Simulation summary

ScRh3Al2 (11-20) (P-3m1); DFT (r2SCAN); surface energy: 1.98 J/m²
cubic perovskite BaMoO3 (Pm-3m); DFT (r2SCAN); bulk modulus: 184 GPa
OsSbTe (P21/c); DFT (r2SCAN); net moment: 0.00 μB per atom
SrAl2O4 (strontium monoaluminate) (C2); a fit to the RPA's screening (on r2SCAN's bands); inverse range of the screening: 1.36 Å⁻¹
Pt2HfSi (130) (Cmcm); DFT (r2SCAN); work function: 4.68 eV
Ag2PdO2 (Immm); DFT (r2SCAN); net moment: 0.00 μB per atom
Ba4Nb2O9 (P63/m); DFT (r2SCAN); computed least direct gap: 4.12 eV
Mn2GeI6 (P-31m); r2SCAN+U+rVV10; magnetisation: 0.00 T; lead of parallel spins over the best other order: -1 meV per magnetic atom
Mg2V2O7 (magnesium pyrovanadate) (C2/c), start: HSE06; derived from G₀W₀@HSE06; widening of HSE06's gap by G0W0: 1.31 eV
CuAlGeSe4 (I-4); r2SCAN+rVV10; shear modulus: 29 GPa; Young's modulus: 73 GPa
Sc3CdN (110) (Pm-3m); DFT (r2SCAN); surface energy: 1.85 J/m²
beta-KSiH3 (Pnma), (110) surface; DFT (r2SCAN); surface energy: 0.18 J/m²
CuMgInTe3 (Cm); DFT (r2SCAN); volume: 31.5 Å³ per atom
rock salt columbium carbide (Fm-3m); DFT (r2SCAN); shear modulus: 215 GPa; Young's modulus: 524 GPa [experimental value: shear modulus = 188 GPa (B1, 300 K), Young's modulus = 580 GPa]
Ca2PbSiN4 (I-42m); DFT (r2SCAN); computed band gap: 0.00 eV
PbSn3Te4 (Pm-3m); r2SCAN+rVV10; energy of formation: -0.33 eV per atom
Cu5V2O10 (P-1); r2SCAN+DMFT at 600 K, paramagnetic; largest instantaneous local moment along one axis by DMFT: 0.94 μB; paramagnet's largest lasting local moment along one axis by DMFT: 0.80 μB
Ga2AlAsS3 (Cm); hybrid DFT (HSE06); computed band gap: 1.88 eV
Zn2Mn3O8 (P6_3mc); r2SCAN+U; shear modulus: 69 GPa; Young's modulus: 183 GPa
palmierite-type Ba3Nb2O8 (R-3m), (10-11) surface; DFT (r2SCAN); ionization potential: 4.73 eV
Ca3SbP (Pm-3m); hybrid DFT (HSE06); computed least direct gap: 1.23 eV; computed band gap with spin-orbit coupling: 1.07 eV
Ti3S (I-4); DFT (r2SCAN); volume: 15.1 Å³ per atom
TcCuAl2 (P4/mmm); derived from the RPA on the volume (on r2SCAN's orbitals); density by the RPA: 6.63 g/cm³
Cd2OS (Pna2_1), light: lamp, lifetime: 1, gap: HSE06, bands: semilocal; AMSET (on r2SCAN+U's bands); mobility of electrons in the cell: 366.6 cm²/(V s); mobility of holes in the cell: 6.6 cm²/(V s)